compound & space group & method & result \\
\hline
LaCsGeTe4 & P21, #4 & r2SCAN+rVV10, averaged at 300 K & direction-averaged hole mass 0.61 m_0 \\
Ba2AgO4H & Cm, #8 & DFT (r2SCAN) & calculated energy gap 1.3 eV \\
ScNb3O6 & Cm & DFT (r2SCAN) & net spin moment 0.0 μB/atom \\
In2YLi & Cmcm, #63 & DFT (PBEsol) & atomic volume 22 Å³ per atom \\